Within DFT-PBEsol, the (010) surface of Zr2NiS4 (Cm) (5.5 Å film) is found to have an ionization potential of 4.6 eV.
Within DFT-r2SCAN, the vacancy-ordered double perovskite Cl₆Cs₂Zr(110) surface (thickness t = 14.6 Å) is found to have an ionization potential of 7.5 eV.
the ordered Rb₀.₅K₀.₅BiO₂(100) surface (C2, monoclinic) (thickness t = 6.5 Å) was studied in DFT-PBEsol, where its ionization potential equals 4.8 eV.
the BiLuO₄(010) surface (P2/c, monoclinic) (thickness t = 10.8 Å) was studied in r²SCAN+SOC (remark: doubtful: the cells may differ in a second way, such as a distortion that only some of them made, so their differences needn't come from the stated change), where its ionization potential equals 7.3 eV.
Within DFT-PBEsol, the BiNaRbTl(112̄0) surface (R3m, rhombohedral) (thickness t = 7.9 Å) is found to have an ionization potential of 3.0 eV.
the F₆MnTi(001) surface (Fm3̄m, cubic) (thickness t = 4.0 Å) was studied in DFT-r2SCAN, where its ionization potential equals 7.1 eV.
the ordered PbSe₀.₅Te₀.₅(010) surface (C2/m, monoclinic) (thickness t = 11.1 Å) was studied in BEEF-vdW, where its ionization potential equals 4.8 eV.
the Fe₂La₂O₃S₂(100) surface (I4/mmm, tetragonal) (thickness t = 3.9 Å) was studied in DFT-r2SCAN, where its ionization potential equals 4.6 eV.
A neutral S vacancy (site 3 of 5) in a sheet of PtS₅SeSn₂ (27-atom host supercell) was studied in DFT-PBEsol (remark: doubtful), where its ionization potential equals 5.3 eV.
Within AM05, the ordered Hg₀.₄Zn₀.₆Se₀.₆Te₀.₄(112̄0) surface (R3m, rhombohedral) (thickness t = 4.2 Å) is found to have an ionization potential of 5.4 eV.
the O₆SnTa₂(110) surface (C2/m, monoclinic) (thickness t = 14.1 Å) was studied in DFT (LDA), where its ionization potential equals 5.8 eV.
Within vdW-DF2, the CdF₄Ni(100) surface (Cmmm, orthorhombic) (thickness t = 10.4 Å) is found to have an ionization potential of 7.9 eV.